First-principles data

We ran HSE06 on the (100) facet of tetragonal ZrAgAl (I4mm) (t_film = 10.6 Å) and found that its vacuum work function is 3.75 eV. When the (11-20) facet of rhombohedral Sr2NiCu (R3m) (t_film = 4.2 Å) is calculated with HISS, the vacuum work function is 2.83 eV. When the (10-10) facet of hexagonal TaAs (tantalum monoarsenide) (P63/mmc) (t_film = 11.6 Å) is calculated with HSE06, the vacuum work function is 4.43 eV. When the (010) surface of RbKN4 (C2/m) (8.9 Å film) is calculated with PBEsol, the vacuum work function is 1.37 eV. When the (10-10) surface of Ca2MgIn6 (P-3m1) (11.1 Å film) is calculated with HSE12s, the vacuum work function is 3.52 eV. When a two-dimensional structure of monoclinic BiTeSe4 (P2/m) (4-layer-thick film) is calculated with rVV10, the vacuum work function is 5.85 eV. When the (100) facet of monoclinic W5Ag2 (C2/m) (t_film = 9.2 Å) is calculated with SG4, the vacuum work function is 4.34 eV. We ran r²SCAN on the (100) surface of Hf2WGa2 (P4/mbm) (6.9 Å film) and found that its vacuum work function is 3.90 eV. We ran r2SCAN+D3(BJ)-ATM on a neutral Se vacancy (next to 1 Hf and 2 Zr) in a sheet of Hf2ZrS4Se2 (27-atom cell) and found that its vacuum work function is 4.92 eV. We ran PBEsol on the (101) facet of tetragonal Ca5PdAg4 (P4/mmm) (t_film = 10.6 Å) and found that its vacuum work function is 3.27 eV. We ran r2SCAN+SOC on the (001) facet of monoclinic Ag8Zn2Ga (C2/m) (t_film = 12.2 Å) and found that its vacuum work function is 4.12 eV. We ran r2SCAN-L on the (110) facet of Heusler ScPd2Ga (t_film = 20.0 Å) and found that its vacuum work function is 3.91 eV. We ran HSE06 on the (100) surface of Co2NiAl5 (I4mm) (5.9 Å film) and found that its vacuum work function is 4.61 eV. We ran PBEsol on the (10-10) facet of hexagonal PdAu3Cu2In3 (P-62m) (t_film = 6.6 Å) and found that its vacuum work function is 4.79 eV. We ran HSE12 on the (001) facet of tetragonal Ti2Rh3 (I4/mmm) (t_film = 22.4 Å) and found that its vacuum work function is 4.14 eV. When the (100) facet of orthorhombic Sc2Ru3In (Cmmm) (t_film = 4.4 Å) is calculated with HSE06, the vacuum work function is 3.81 eV. When the (100) facet of tetragonal YZrAs (P4/nmm) (t_film = 4.1 Å) is calculated with AM05, the vacuum work function is 2.43 eV. When the (10-10) facet of trigonal SrLa2 (P-3m1) (t_film = 16.4 Å) is calculated with HSE06, the vacuum work function is 2.64 eV. We ran PBEsol on the (001) facet of cubic MgV4S8 (F-43m) (t_film = 9.7 Å) and found that its vacuum work function is 5.47 eV. We ran LDA on a two-dimensional structure of rhombohedral Ge3Te4 (R-3m) (2-layer-thick film) and found that its vacuum work function is 5.03 eV. When the (111) facet of cubic RhPt3 (Pm-3m) (t_film = 9.0 Å) is calculated with r2SCAN+SOC, the vacuum work function is 5.59 eV. When the (110) facet of monoclinic Sr3Cu2In4 (C2/m) (t_film = 4.3 Å) is calculated with AM05, the vacuum work function is 2.21 eV. We ran r2SCAN+SOC on the (001) facet of tetragonal ZrIr2 (I41/amd) (t_film = 18.5 Å) and found that its vacuum work function is 4.65 eV. We ran SG4 on the (100) facet of monoclinic Ta5Pt (C2/m) (t_film = 9.6 Å) (remark: doubtful: the cells may differ in a second way, such as a distortion that only some of them made, so their differences needn't come from the stated change) and found that its vacuum work function is 4.02 eV.